Within TASK, intermetallic MoCo₂Pt (I4/mmm) (remark: doubtful) is found to have a net magnetization of 0.47 μ_B/atom.
Within hybrid DFT (HSE06), Bi₃Se₄ (bismuth selenide) (R3̄m) is found to have an electronic DOS in a window of about ±0.2 eV centered on the Fermi energy of 0.346 states/eV per atom.